Computed values

With HSE06, we obtain for chlorine interstitial (Cl_i) in amorphous In-Ga oxide with In:Ga = 1:5 (mean over 3 sites with 2 Ga around the defect's anion) (remark: a learned potential made the glass; not checked against measurements; a lower hop is often missed; one hop doesn't show how mobile it is) a lowest single-hop barrier (charge -1, Cl moves to another place) of 1.56 eV.
Calculations on the fluorine-on-oxygen substitutional defect in InGaZnO<sub>4</sub> (amorphous, 270 K/ps cooling) (mean over 3 sites with 1 In + 1 Ga + 1 Zn around the defect's anion) with HSE06 (remark: a learned potential made the glass; not checked against measurements; a lower hop is often missed; one hop doesn't show how mobile it is) yield a lowest single-hop barrier (charge +1, F moves to another place) of 1.28 eV.
With r2SCAN, we obtain for amorphous Ga<sub>2</sub>O<sub>3</sub> containing an O_i defect (site-averaged) (remark: a learned potential made the glass; not checked against measurements; a lower hop is often missed) a lowest single-hop barrier (charge -2, the spare oxide ion moves on) of 0.93 eV.
With DD-PBE0, we obtain for oxygen vacancy in amorphous gallium–tin–zinc oxide (Ga:Sn:Zn atomic ratio 1:2:4) (site-averaged) (remark: a learned potential made the glass; not checked against measurements) a lowest single-hop barrier (charge +2, the vacancy moves) of 0.66 eV.
Calculations on H interstitial defect in a-In-Ga-Sn-Zn-O (In:Ga:Sn:Zn = 2:1:1:2 at.) (site-averaged) with r2SCAN (remark: a learned potential made the glass; not checked against measurements) yield a lowest single-hop barrier (charge +1, the proton moves to another O) of 0.72 eV.
With HSE06, we obtain for an interstitially incorporated H<sub>2</sub> molecule in amorphous indium-gallium oxide (In:Ga molar ratio of 1:2) (mean over sites next to voids) (remark: a learned potential made the glass; not checked against measurements) a lowest single-hop barrier (charge 0, H2 moves to another place) of 0.91 eV.